| compound | space group | system | theory | energy above the competing phase assemblage at the GGA-PBEsol level [meV per atom] |
|---|---|---|---|---|
| LuAlO3 | Pnma | compare: mixture | PBEsol against the same mixture relaxed again | -9 |